Simulation summary

When the (11$\bar{2}$0) face of Sc$_{2}$CO in #187 (7.5 Å film) is calculated with PBE, the conduction band minimum below the vacuum level is 2.53 eV.